1. freestanding ZrO2 membrane with (001) faces and 6 cation layers, derived from the polar oIII polymorph (Pca2_1), polarization along c, 1×2 surface cell, positive and negative polar surfaces bearing 2 OH⁻ and 2 H⁺ respectively, In-doped (2 on Zr sites, with 1 O vacancy, per 53 Å² cell), dopants in the surface cation layer on the positive side: r2SCAN+rVV10 (remark: this method missed its lab check; includes a lasting rearrangement of the host; includes a rearrangement of a face with the dopants in the middle) segregation energy from the film's middle (negative if favorable) -0.163 eV per In